ordered Cd₀.₆Hg₀.₄S₀.₆Se₀.₄ [C2] was studied in DFT-HSE06, where its calculated band gap equals 1.12 eV.

Within DFT-HSE06, In incorporated on the Mg sublattice in MgMoPt₆ [P4/mmm] (1 in every 4 substituted) is found to have a density of states within about 0.4 eV of the Fermi level of 0.472 states/eV per atom.

Within DFT-PBEsol, a neutral vacancy on the Cr sublattice in Sr₃Cr₂O₈ [R-3m] (vs. pure elements, 26 atoms/cell) (remark: doubtful: the cell, or its vacuum, may be too small for this result) is found to have a defect formation energy of 11.60 eV.

Within HSE12, a slab model of the (110) surface of SrSiAs₂ (thickness t ≈ 10 Å (ordered-cell indices), Bi substitution at the outermost As sites) is found to have an electron affinity of 3.23 eV.

RbAu3Si [R3m] was studied in DFT-r2SCAN, where its energy of formation equals -0.29 eV per atom.

a (10-10)-oriented hexagonal close-packed Ba surface (7.5 Å thick layer) was studied in HSE03, where its calculated band gap equals 0.00 eV. Experiment gives bulk Ba (bcc, Im-3m) a band gap of 0 eV (a metal, no gap).

Within SevenNet-l3i5 (machine-learned potential), Ir₂Pd₂Co₃NiSi₄ [Fmm2] is found to have a shear modulus (Hill average) of 60.15 GPa, a Young's modulus (Hill average) of 166.3 GPa, a highest zone-centre vibration of the computed cell of 424.1 cm⁻¹, an energy of mixing from IrPdNi2Si2 and IrPdCo2Si2 in the P4mm structure of -0.515 meV/atom, a Poisson's ratio (Hill average) of 0.382 and a longitudinal speed of sound in a polycrystal of 5.520 km/s.

Within DFT-HSE06, In incorporated on the Ga sublattice (site 3 of 7) in Ga₇P₄As₂Sb [R3m] (1 in every 21 substituted) is found to have a calculated widest gap near the Fermi level of 0.577 eV and a calculated gap between filled and empty levels of 0.577 eV.

a (010)-oriented Sc₅As₄Se surface [Immm] (5.4 Å thick layer) was studied in DFT-HSE06, where its work function equals 3.46 eV.

Within DFT-r2SCAN, a (111)-oriented Ti₆Sn₂O surface [Fm-3m] (19.1 Å thick layer) is found to have a density of states within about 0.2 eV of the Fermi level of 1.193 states/eV per atom.

Nb₃Se₄ [P6₃/m] was studied in DFT-PBEsol, where its density of states within about 0.4 eV of the Fermi level equals 0.410 states/eV per atom.

Within DFT-r2SCAN, Cu3Ga8Ge4 [C2] is found to have a mean distance from Ge to its 8 nearest neighbours of 2.752 Å and a mean distance from Ga to its 8 nearest neighbours of 2.736 Å.

Within DFT-PBEsol, a (100)-oriented Ni₃CuAl₂ surface [Cmmm] (5.2 Å thick layer) is found to have a surface energy of 2.32 J/m².

Within DFT-r2SCAN, a (11-20)-oriented Ir₂Rh₇ surface [P-31m] (7.0 Å thick layer) is found to have a mean distance to the nearest neighbour of 2.603 Å, a distance between the film's outermost nuclei of 5.865 Å and a shortest distance between two atoms of 2.583 Å.

A neutral Sn interstitial in PdSnS [Pca21] (24-atom cell, from the pure elements) was studied in DFT-HSE06 (remark: doubtful: it includes the strain energy of another functional's geometry), where its defect formation energy equals 4.02 eV.

Ti₄VN₄ [I4/m] was studied in DFT (LDA), where its calculated band gap equals 0.00 eV.

a (110)-oriented Sr₂CaBN₃ surface [P4/mmm] (5.2 Å thick layer) was studied in rev-vdW-DF2, where its electron affinity equals 1.93 eV.

An ultrathin sheet of BiSbTe₃ [Pmn2₁] (2-layer-thick film) was studied in rVV10, where its cleavage energy equals 0.46 J/m².

The (110) surface of vacancy-ordered double perovskite Rb2PdBr6 [Fm-3m] (3.6 Å film) was studied in HISS, where its ionization potential equals 7.58 eV.

TaRuCoZn [F-43m] was studied in r2SCAN+rVV10, where its density of states within about 0.4 eV of the Fermi level equals 0.217 states/eV per atom.

Within DFT-HSE06, a (10-10)-oriented Au₂In₆Sn surface [P-3m1] (16.1 Å thick layer) (remark: doubtful: it includes the strain energy of another functional's geometry) is found to have a surface energy of 0.59 J/m².

a (10-10)-oriented Sc₃AsS₂ surface [P-3m1] (9.6 Å thick layer) was studied in r2SCAN+SOC, where its calculated band gap equals 0.00 eV.

Within MACE-MPA-0 (machine-learned potential), SrYO [C2/m] is found to have an energy of formation of -1.97 eV per atom.

The (100) surface of HfZrNb2Sn2 [I4mm] (6.0 Å film) was studied in DFT-r2SCAN, where its work function equals 4.22 eV.